Computed values

When TlGaPAs (space group P3m1) (-2% uniaxial strain along [0001]) is calculated with DFT-PBEsol, the mean transverse strain ε_trans is 0.487 %.